{"formula": "amorphous InGaZnO_x (In/Ga/Zn molar ratio 2/1/2)", "case": "O atom (bonded to 3 In and 1 Zn; 2.99 Å from the defect) at interstitial H (charge -1; as H on metal; nearest metals In at 1.8 Å, Zn at 1.9 Å, Ga at 2.7 Å, Zn at 2.8 Å and In at 3.6 Å)", "xc": "LAK on r2SCAN geometries", "remark": "such values missed their lab check; a learned potential made the glass; usually not the lowest form at this charge; includes a lasting rearrangement of the glass", "nuclear quadrupole coupling constant C_Q of ¹⁷O [MHz]": 4.07}
{"formula": "non-crystalline Ta2O5 carrying 4.7 OH per nm² of surface", "case": "Ta atom (in C8H20N2OTa; bonded to 2 N and O, and to O of the surface) of the adsorbed product of the step O-Ta(NtBu)(NEt2)2* + H2O → O-Ta(NtBu)(NEt2)(OH)* + HNEt2 (earlier: Ta(NtBu)(NEt2)3 binds at O-H and loses NEt2 as HNEt2), surface concentration Γ = 0.79 nm⁻²", "xc": "r2SCAN on r2SCAN+rVV10 geometries", "remark": "one small patch, and a learned potential made the glass; the surface is metastable, as it has a lower form; the product may have lower forms", "Ta Bader charge (ground state) [e]": 2.52, "net Bader charge of the core-ionized tantalum atom, core-hole charge included [e]": 2.35, "number of electrons gained by the adsorbate on core-hole formation from Bader analysis, which overestimates the charge transfer": 0.23}
{"formula": "h-boron nitride", "case": "pair made of O substituting for N and O substituting for N, at the measured lattice, charge -1, spin 1/2, about C1 symmetry, nucleus: N with 3 B at 1.40 to 1.45 Å, 2.39 Å from the atom with the most spin", "xc": "DD-PBE0 on HSE06 geometries", "a_iso(¹⁴N) [MHz]": 0.88, "¹⁴N dipolar HFCC A_dip (A∥ = A_iso + 2A_dip) [MHz]": 1.35, "Voronoi atomic spin population ρ [electrons]": 0.024}
{"formula": "gas-phase dissociative ionization e⁻ + Ru(CO)2(tBu-dad) → Ru(CO)(tBu-dad) + CO⁺ + 2 e⁻", "case": "tBu-dad: 1,4-di-tert-butyl-1,4-diazabutadiene", "xc": "B2GP-PLYP-D3(BJ)//ωB97X-D3(BJ)", "remark": "not checked against measurements; a ground state's spin is unsure", "0 K thermochemical limit for the reaction [eV]": 15.67}
{"formula": "an O vacancy near the interface of amorphous Hf0.5Zr0.5O2 on amorphous SiO2", "case": "1.2 Å into the amorphous Hf0.5Zr0.5O2 from interface 1, total charge 0, reaction: the O vacancy + H2 → 2 H on its cations", "xc": "HSE", "remark": "one path at one site in one model; may include a change elsewhere in the stack; not checked against measurements", "reverse reaction barrier [eV]": 1.98}
{"formula": "hexagonal aluminum nitride", "sg": "P63mc", "case": "N-site H at an a-type TED, Burgers vector 1/3⟨11-20⟩, line along [0001], glide plane (1-100), core structure: 4 ring, one defect per 10.0 Å of line", "xc": "HSE06 on r2SCAN geometries", "remark": "not checked against measurements", "most stable charge state at the dislocation core with the Fermi level at mid-gap [e]": 0.00, "lowest-formation-energy charge state in the bulk crystal, E_F at midgap [e]": 2, "charge transition level ε(+2/0) at the dislocation core, relative to the bulk VBM [eV]": 2.76, "charge transition level ε(0/-1) at the dislocation core, relative to the bulk VBM [eV]": 3.08, "charge transition level ε(-1/-2) at the dislocation core, relative to the bulk VBM [eV]": 3.67, "charge transition level ε(+2/0) in the bulk, relative to the VBM [eV]": 3.15}
{"formula": "polar orthorhombic (Pca21) HfO2 with Y on 12.5% of the cation sites, Ge on 6.25% of the cation sites and compensating vacancies on 3.12% of the O sites", "case": "stress-free, one quasi-random Hf26Y4Ge2O62 cell, single domain, axis 1 the long one and 3 along the polarization as counted from fluorite", "xc": "r²SCAN", "remark": "not checked against measurements", "elastic tensor component C44 [GPa]": 62, "elastic tensor component C55 [GPa]": 64, "elastic tensor component C66 [GPa]": 96}
{"formula": "HCOOH(ads) on O-precovered Ru(10-15) with an O areal density of 8.9 × 10^14 cm⁻²", "case": "surface cell area 1.35 nm²", "xc": "RPBE//rev-vdW-DF2", "remark": "the same calculation in rev-vdW-DF2 missed its lab check on clean surfaces; the search may have missed a lower arrangement of the layer", "surface binding energy of the adsorbate, E_b (negative if bound) [eV]": -0.25}
{"formula": "adsorbed SiH2I2 on tetragonal MoSi2(112) (Si termination, 8.1 Cl/nm² preadsorbed)", "case": "surface cell area 1.24 nm²", "xc": "rev-vdW-DF2", "remark": "the surface itself rearranges; the layer has a lower arrangement that the search missed; may include a further rebuilding of the surface", "net Bader charge of the adsorbate [e]": 0.04, "change in work function due to adsorption [eV]": 0.07, "highest harmonic wavenumber of the adsorbate [cm⁻¹]": 2193}
{"formula": "amorphous InGaZnO_x (In/Ga/Zn molar ratio 3/2/1)", "case": "In atom (bonded to 5 O; to 6 O without the defect; 2.07 Å from the defect) at an O vacancy (charge 0; the missing O was bonded to 4 In; nearest metals In at 1.7 Å, In at 2.1 Å, In at 2.1 Å, In at 2.3 Å and Ga at 3.3 Å)", "xc": "LAK on r2SCAN geometries", "remark": "such values missed their lab check, which had only other elements; a learned potential made the glass", "¹¹⁵In NMR quadrupolar coupling parameter C_Q [MHz]": 233}
{"formula": "ordered Hf0.5Zr0.5O2", "sg": "Pc", "case": "pair made of Mg substituting for Hf and W substituting for Hf, polar orthorhombic phase, Hf and Zr in alternate (001) planes, charge +1, spin 1/2, about C1 symmetry, nucleus: W with 7 O at 1.77 to 2.27 Å, part of the defect, 3.77 Å from the atom with the most spin", "xc": "HSE", "Voronoi atomic spin population ρ [electrons]": 0.000}
{"formula": "Ge(111) with top-site H termination (one H per top Ge atom) and 2.4 Br per nm² substituted for H", "case": "removal of one surface atom as GeBr2(g), 1.25 nm² surface cell", "xc": "r2SCAN+rVV10", "remark": "not checked against measurements; an upper bound", "ΔE_removal at the most favorable site found, with any ligands drawn from the surface [eV]": 4.89}